Within GGA-PBEsol, Pd diffusion along the Σ7 (21-30)[0001] symmetric tilt grain boundary in hcp Ru (remark: the same calculation in r2SCAN missed its lab check) is found to have an energy difference between substitutional Pd and the most stable state of Pd there of 0.00 eV, a ΔE(Pd_Ru–V_Ru) vs. the lowest-energy Pd configuration there of 1.25 eV and a Pd interstitial(cy) energy relative to the Pd ground-state configuration there of 1.52 eV. gaseous MnEt(CO)4 (name: tetracarbonyl(ethyl)manganese) was studied in ωB97M-V//ωB97X-D3(BJ), where its Mn 3d character of the orbital vacated on vertical ionization equals 73 %, its O 2p character of the orbital vacated on vertical ionization equals 12 %, its C 2p character of the orbital vacated on vertical ionization equals 12 % and its root-mean-square (RMS) radius of the orbital from which the electron is removed in vertical ionization equals 1.4 angstrom. Within r²SCAN+rVV10 on rev-vdW-DF2 geometries, an ordered monolayer of the thiol C6H6S (R-SH → RS* + ½ H2, R = phenyl) on bare (100) surface of TiC (3.57 × 10¹⁴ molecules/cm², 1 per cell) (remark: not checked against measurements) is found to have a per-molecule reaction energy ΔE_r (from the uncoated surface and gaseous reactant, ΔE_r < 0 favorable) of -1.14 eV and a work function Φ of the uncoated substrate of 4.56 eV. Within HISS, H interstitial near the SiO2–Ge(001) interface (z = 2.4 Å into a-SiO2 (z = 0 at interface 2), nearest bonded atoms 1 O at q = +1 and 1 H at q = -1) (remark: one site in one model; a metastable level in HSE06; the defect moves or rebonds away from this site; the same calculation in HSE06 missed its lab check) is found to have a defect level (0/-1) above E_V of germanium of 0.12 eV. Within HSE, a complex of an yttrium substitutional on aluminum and the oxygen vacancy in α-aluminium oxide (space group R-3c) (energetically preferred configuration in each charge state) (remark: the supercell may bias an open shell's anisotropy; not checked against measurements) is found to have a thermodynamic transition level ε(+2/+1) relative to the valence band maximum at a hydrostatic volumetric strain of -1.5% of 3.301 eV, a thermodynamic transition level ε(+2/+1) relative to the valence band maximum at a hydrostatic volumetric strain of +1.5% of 3.436 eV, a thermodynamic transition level ε(+2/+1) relative to the valence band maximum under -2% biaxial strain in the (001) plane of 3.582 eV, a thermodynamic transition level ε(+2/+1) relative to the valence band maximum under +2% biaxial strain in the (001) plane of 3.078 eV, a Fermi level above E_V at which the stable charge state changes between +2 and +1, for the lowest-energy defect orientation at -1% strain under uniaxial stress along [100] of 3.399 eV and a Fermi level above E_V at which the stable charge state changes between +2 and +1, for the lowest-energy defect orientation at +1% strain under uniaxial stress along [100] of 3.319 eV. Within DD-RSH-CAM, a vanadium substitutional on tellurium in alpha-tellurium(IV) oxide (space group P41212) (remark: this method missed its lab check on levels) is found to have a FWHM at room temperature of the luminescence from electron capture by a centre of charge 0 of 0.95 eV. Within r²SCAN, a rhenium substitutional on tin in rutile tin(IV) oxide (M_tot = 2 μ_B at q = +1, M_tot = 3 μ_B at q = 0) (remark: one charge would lose its carrier to a band) is found to have a configuration-coordinate difference ΔQ between the q = +1 and q = 0 equilibrium geometries of 1.21 amu^½ Å and a largest atom displacement on changing charge state, +1/0 of 0.08 angstrom. Within DD-PBE0 on HSE06 geometries, Sr on Hf's site next to Y on Hf's site in HfO2 (space group Pca21) (charge 0, spin 1/2, about C1 symmetry, nucleus: Hf with 7 O at 2.06 to 2.20 Å, 2.12 Å from the atom with the most spin) (remark: a lower, rearranged state exists; the electron may be partly the host's own) is found to have a ∫(ρ↑ − ρ↓) dV over the atom's Voronoi cell of -0.018 electrons. Within DD-PBE0 on HSE06 geometries, C on As's site next to Ga on As's site in zinc-blende GaAs (space group F-43m) (charge 0, spin 1/2, about Cs symmetry, nucleus: Ga with 4 As at 2.45 to 2.48 Å, 6.04 Å from the atom with the most spin, mean of 2 alike) (remark: probably depends on the cell's size; the isotropic part lacks core polarization) is found to have a Fermi contact term for ⁶⁹Ga of 15.7 MHz and a ⁶⁹Ga anisotropic hyperfine parameter b (A∥ = a + 2b) of 4.37 MHz. regular Zn–O bond near the interface between amorphous InGaZn4O7 and amorphous HfO2 on top of it (1.9 Å into the amorphous InGaZn4O7 from interface 2, total charge 0, reaction: Zn-O + H2O → Zn-OH + H-O) was studied in HISS (remark: one path at one site in one model; the top is that of the reactants' approach, before the bond breaks; not checked against measurements), where its saddle-point energy relative to the neutral site and H2O at infinite separation equals 0.45 eV. Within CCSD(T)//ωB97X-D3(BJ), the gas-phase dissociative ionization e⁻ + Sn(nBu)Cl2 → Sn(nBu)Cl + Cl⁺ + 2 e⁻ (remark: not checked against measurements) is found to have an E_th (thermochemical, 0 K) of 15.39 eV. gaseous SO2Br2 (name: dibromodioxosulfur) was studied in binary-encounter-Bethe (BEB) theory on G0W0 levels//ωB97X-D3(BJ) (remark: not checked against measurements), where its electron-impact ionisation rate coefficient for Maxwellian electrons at kT = 2 eV equals 2e-16 m³/s, its electron-impact ionisation rate coefficient for Maxwellian electrons at kT = 3 eV equals 2.1e-15 m³/s, its electron-impact ionisation rate coefficient for Maxwellian electrons at kT = 5 eV equals 1.5e-14 m³/s and its electron-impact ionisation rate coefficient for Maxwellian electrons at kT = 10 eV equals 8.6e-14 m³/s. the reaction MoO2Br2(g) + 5/3 BH3(g) → Mo(s) + 2/3 BBr3(g) + BH2OH(g) + H2O(g) was studied in RPBE//rev-vdW-DF2 (remark: this method missed its lab check, putting depositions too far uphill), where its reaction energy from total electronic energies equals -1.66 eV, its Gibbs free energy of reaction at 200 °C and 1 bar partial pressure of each gas equals -1.35 eV, its Gibbs free energy of reaction at 300 °C and 1 bar partial pressure of each gas equals -1.34 eV and its Gibbs free energy of reaction at 400 °C and 1 bar partial pressure of each gas equals -1.32 eV. Within HSE06 on r²SCAN+rVV10 geometries, polar orthorhombic Hf0.5Zr0.5O2 (space group 29) with a cation-site Ti fraction of 12.5% (+2% biaxial strain relative to the polar phase's (001) plane, lowest-energy orientation for this phase, one Hf14Zr14Ti4O64 SQS cell) (remark: not checked against measurements) is found to have a ΔE relative to the polar Pca2_1 film of -11.8 meV per formula unit. a single In adatom at a triangular-microfacet step edge (B step) on the (111) face of Ag was studied in transition-state theory on PBEsol with r²SCAN+rVV10's prefactor (remark: the same calculation in r2SCAN+rVV10 missed its lab check on barriers; the prefactor is assumed, and may be tenfold off; only a scale, as the barrier is under 3 kT), where its exchange rate per path for step descent at 250 °C equals 8.5e+10 s⁻¹ and its exchange rate per path for step descent at 400 °C equals 1.4e+11 s⁻¹. Within GGA-PBEsol, randomly distributed Zr_Cu substitutional defects in copper (space group Fm-3m) (concentration of 2.9 per 100 host sites) is found to have a crystallographic density D_x of 9.20 g/cm³ and a relative volume difference from the pristine crystal with the same number of sites (uncertain by 0.5 percentage points or more) of 3.1 %.